Calculated properties

formula	system	method	remark	result
third intermediate in the aqueous cleavage of the Si-N bond of Si(NHSiH3)F2-NHSiH3 (a cluster model of silicon nitride) by two HF	3 further explicit waters, etchant at 1 mol/L, its parts already together, associative path; at this point: adduct	ωB97M-V/SMD//B3LYP-D4	-	Si-N Wiberg bond order (bond to the leaving group) 0.60; IAO atomic charge at the Si centre 1.98 e; net atomic charge of the leaving N from IAO population analysis -0.99 e
first intermediate in the aqueous cleavage of the Si-N bond of Si(NH2)(OH)2-NHSiH3 (a cluster model of silicon nitride) by two HF	3 further explicit waters, etchant at 1 mol/L, its parts already together, associative path; at this point: adduct	ωB97M-V/SMD//B3LYP-D4	-	Si-N Wiberg bond order (bond to the leaving group) 0.76; IAO atomic charge at the Si centre 1.85 e; net atomic charge of the leaving N from IAO population analysis -1.19 e; Wiberg bond index of the newly formed Si–F bond 0.46
the first transition state in the aqueous cleavage of the Si-N bond of Si(NH2)3-NH2 (a cluster model of silicon nitride) by F⁻	2 further explicit waters, etchant at 1 mol/L, associative path; at this point: Si-F forms	ωB97M-V/SMD//B3LYP-D4	-	Si-N Wiberg bond order (bond to the leaving group) 0.78; IAO atomic charge at the Si centre 1.72 e; net atomic charge of the leaving N from IAO population analysis -1.05 e; Si-F Wiberg bond order (forming bond) 0.18
the fourth transition state in the aqueous cleavage of the Si-N bond of Si(NH2)3-NHSiH3 (a cluster model of silicon nitride) by water (helped by H3PO4)	3 further explicit waters, etchant at 1 mol/L, associative path; at this point: H transfer	ωB97M-V/SMD//B3LYP-D4	-	Si-N Wiberg bond order (bond to the leaving group) 0.45; net atomic charge of the leaving N from IAO population analysis -0.93 e
intermediate INT1 of aqueous-phase Si–N bond scission by H2F3⁻ in the Si3N4 model cluster Si(NHSiH3)(NH2)2-NH2	3 further explicit waters, etchant at 1 mol/L, associative path; at this point: adduct	ωB97M-V/SMD//B3LYP-D4	-	Si-N Wiberg bond order (bond to the leaving group) 0.72; IAO atomic charge at the Si centre 1.76 e; net atomic charge of the leaving N from IAO population analysis -1.00 e; Wiberg bond index of the newly formed Si–F bond 0.46
third intermediate in the aqueous cleavage of the Si-N bond of Si(NH2)2(OH)-NHSiH3 (a cluster model of silicon nitride) by water	6 further explicit waters, in pure water, associative path; at this point: adduct	ωB97M-V/SMD//B3LYP-D4	-	Si-N Wiberg bond order (bond to the leaving group) 0.75; IAO atomic charge at the Si centre 1.76 e; net atomic charge of the leaving N from IAO population analysis -1.18 e
earliest intermediate of aqueous H3PO4/H3O⁺ cleavage of the Si-N bond of the silicon nitride cluster Si(NH2)2(OH)-NH2	3 further explicit waters, etchant at 1 mol/L, its parts already together, associative path; at this point: adduct	ωB97M-V/SMD//B3LYP-D4	-	Si-N Wiberg bond order (bond to the leaving group) 0.45; IAO atomic charge at the Si centre 1.80 e; net atomic charge of the leaving N from IAO population analysis -0.76 e
second transition structure in the reaction where the H2F3⁻ anion cleaves the Si–N bond of Si(OH)2F–NHSiH3 (a molecular model of silicon nitride) in water	3 further explicit waters, etchant at 1 mol/L, associative path; at this point: Si-N breaks	ωB97M-V/SMD//B3LYP-D4	-	Si-N Wiberg bond order (bond to the leaving group) 0.14; IAO atomic charge at the Si centre 2.00 e; net atomic charge of the leaving N from IAO population analysis -0.99 e
transition state of the first step of aqueous silicon–nitrogen bond cleavage by H3PO4 in the silicon nitride model compound Si(OH)3–NH2	no further explicit waters, etchant at 1 mol/L, associative path; at this point: Si-O forms	ωB97M-V/SMD//B3LYP-D4	-	Si-N Wiberg bond order (bond to the leaving group) 0.56; IAO atomic charge at the Si centre 1.93 e; net atomic charge of the leaving N from IAO population analysis -0.79 e; Si-O Wiberg bond order (forming bond) 0.04
second transition state of the wet acid etch step breaking the Si-N bond of the silicon nitride cluster SiF3-NHSi(NH2)3 with H3O⁺ in water	3 further explicit waters, etchant at 1 mol/L, associative path; at this point: H transfer	ωB97M-V/SMD//B3LYP-D4	-	Si-N Wiberg bond order (bond to the leaving group) 0.73; IAO atomic charge at the Si centre 1.98 e; net atomic charge of the leaving N from IAO population analysis -1.19 e
fourth intermediate in the aqueous cleavage of the Si-N bond of SiF2-NH in the ring SiF2NH(SiH2NH)2 (a cluster model of silicon nitride) by water (helped by H3PO4)	3 further explicit waters, etchant at 1 mol/L, associative path; at this point: adduct	ωB97M-V/SMD//B3LYP-D4	-	Si-N Wiberg bond order (bond to the leaving group) 0.45; IAO atomic charge at the Si centre 1.85 e; net atomic charge of the leaving N from IAO population analysis -0.95 e
second transition structure in the reaction where the H2PO4⁻ anion cleaves the Si–N bond of Si(OH)2F–NHSiH3 (a molecular model of silicon nitride) in water	3 further explicit waters, etchant at 1 mol/L, associative path; at this point: H transfer	ωB97M-V/SMD//B3LYP-D4	-	Si-N Wiberg bond order (bond to the leaving group) 0.60; IAO atomic charge at the Si centre 1.88 e; net atomic charge of the leaving N from IAO population analysis -1.09 e
SiF3-NHBH2 (SiBN cluster model) + HF + H3O⁺ at TS1 of aqueous Si-N bond cleavage	3 further explicit waters, etchant at 1 mol/L, its parts already together, associative path; at this point: Si-F forms and H transfer	ωB97M-V/SMD//B3LYP-D4	-	Si-N Wiberg bond order (bond to the leaving group) 0.75; IAO atomic charge at the Si centre 2.06 e; net atomic charge of the leaving N from IAO population analysis -0.98 e; Si-F Wiberg bond order (forming bond) 0.17
second transition structure in the reaction where the H2F3⁻ anion cleaves the Si–N bond of Si(NHSiH3)(NH2)2–NHSiH3 (a molecular model of silicon nitride) in water	3 further explicit waters, etchant at 1 mol/L, associative path; at this point: 2 H transfers	ωB97M-V/SMD//B3LYP-D4	-	Si-N Wiberg bond order (bond to the leaving group) 0.78; IAO atomic charge at the Si centre 1.77 e; net atomic charge of the leaving N from IAO population analysis -1.18 e
the first transition state in the aqueous cleavage of the Si-N bond of Si(NH2)F2-NHSiH3 (a cluster model of silicon nitride) by OH⁻ with N(CH3)4⁺	3 further explicit waters, etchant at 1 mol/L, its parts already together, associative path; at this point: Si-O forms and H transfer	ωB97M-V/SMD//B3LYP-D4	the vibrations don't confirm a saddle	Si-N Wiberg bond order (bond to the leaving group) 0.82; IAO atomic charge at the Si centre 1.94 e; net atomic charge of the leaving N from IAO population analysis -1.20 e; Si-O Wiberg bond order (forming bond) 0.07
first transition state in the aqueous cleavage of the Si-N bond of Si(OPO(OH)2)(OH)2-NHSiH3 (a cluster model of nitride in phosphoric acid) by OH⁻ with N(CH3)4⁺	3 further explicit waters, etchant at 1 mol/L, its parts already together, associative path; at this point: Si-O forms and H transfer	ωB97M-V/SMD//B3LYP-D4	-	Si-N Wiberg bond order (bond to the leaving group) 0.53; IAO atomic charge at the Si centre 1.87 e; net atomic charge of the leaving N from IAO population analysis -0.95 e; Si-O Wiberg bond order (forming bond) 0.17
intermediate in the aqueous cleavage of the Si-N bond of Si(NHSiH3)2(NH2)-NH2 (a cluster model of silicon nitride) by HF with H3PO4	3 further explicit waters, etchant at 1 mol/L, its parts already together, associative path; at this point: adduct	ωB97M-V/SMD//B3LYP-D4	-	Si-N Wiberg bond order (bond to the leaving group) 0.54; IAO atomic charge at the Si centre 1.78 e; net atomic charge of the leaving N from IAO population analysis -0.78 e; Wiberg bond index of the newly formed Si–F bond 0.47
the first intermediate in the aqueous cleavage of the Si-N bond of Si(NH2)F2-N(SiH3)2 (a cluster model of silicon nitride) by OH⁻ with N(CH3)4⁺	3 further explicit waters, etchant at 1 mol/L, its parts already together, associative path; at this point: adduct	ωB97M-V/SMD//B3LYP-D4	-	Si-N Wiberg bond order (bond to the leaving group) 0.69; IAO atomic charge at the Si centre 1.85 e; net atomic charge of the leaving N from IAO population analysis -1.32 e; Wiberg bond index of the newly formed Si–O bond 0.67
first intermediate in the aqueous cleavage of the Si-N bond of SiCl(OH)2-NHSiH3 (a cluster model of nitride with leftover Cl) by H2F3⁻	3 further explicit waters, etchant at 1 mol/L, associative path; at this point: adduct	ωB97M-V/SMD//B3LYP-D4	-	Si-N Wiberg bond order (bond to the leaving group) 0.79; IAO atomic charge at the Si centre 1.80 e; net atomic charge of the leaving N from IAO population analysis -1.19 e; Wiberg bond index of the newly formed Si–F bond 0.49
the third transition state in the aqueous cleavage of the Si-N bond of SiF3-NHSiF3 (a cluster model of silicon nitride) by water	3 further explicit waters, in pure water, associative path; at this point: 2 H transfers	ωB97M-V/SMD//B3LYP-D4	-	Si-N Wiberg bond order (bond to the leaving group) 0.53; IAO atomic charge at the Si centre 2.00 e; net atomic charge of the leaving N from IAO population analysis -1.09 e
sixth transition state in the aqueous cleavage of the Si-N bond of Si(NH2)3-NHBH2 (a cluster model of SiBN) by water (helped by H3PO4)	3 further explicit waters, etchant at 1 mol/L, associative path; at this point: Si-N breaks	ωB97M-V/SMD//B3LYP-D4	-	Si-N Wiberg bond order (bond to the leaving group) 0.21; IAO atomic charge at the Si centre 1.78 e; net atomic charge of the leaving N from IAO population analysis -0.80 e
the second transition state in the aqueous cleavage of the Si-N bond of Si(NH2)(OH)2-NHSiH3 (a cluster model of silicon nitride) by HF with H3PO4	3 further explicit waters, etchant at 1 mol/L, its parts already together, associative path; at this point: H transfer	ωB97M-V/SMD//B3LYP-D4	-	Si-N Wiberg bond order (bond to the leaving group) 0.61; IAO atomic charge at the Si centre 1.83 e; net atomic charge of the leaving N from IAO population analysis -1.08 e
third reaction intermediate for H3PO4-induced rupture of the Si-N bond in a Si(NH2)2(OH)-NHSiH3 cluster representing silicon nitride, in aqueous solution	4 further explicit waters, etchant at 1 mol/L, associative path; at this point: adduct	ωB97M-V/SMD//B3LYP-D4	-	Si-N Wiberg bond order (bond to the leaving group) 0.64; IAO atomic charge at the Si centre 1.75 e; net atomic charge of the leaving N from IAO population analysis -1.16 e
fourth intermediate in the aqueous cleavage of the Si-N bond of Si(NHSiH3)(NH2)2-NH2 (a cluster model of silicon nitride) by two HF	3 further explicit waters, etchant at 1 mol/L, its parts already together, associative path; at this point: adduct	ωB97M-V/SMD//B3LYP-D4	-	Si-N Wiberg bond order (bond to the leaving group) 0.66; IAO atomic charge at the Si centre 1.76 e; net atomic charge of the leaving N from IAO population analysis -0.99 e